First-principles data

HSE06 hybrid DFT predicts that interstitial O near the orthorhombic Hf0.5Zr0.5O2(100)/amorphous SiO2 interface (5.6 Å into the orthorhombic Hf0.5Zr0.5O2 from interface 2, bonded to 2 Hf + 1 O at charge 0, bonded to 2 Hf + 1 Zr at charge -2) (remark: one site in one model; shallow levels aren't counted) has a stable charge state with the Fermi level at the VBM of orthorhombic Hf0.5Zr0.5O2 of 0.00 e and a favoured charge state with the Fermi level at the conduction band edge of orthorhombic Hf0.5Zr0.5O2 of -2 e.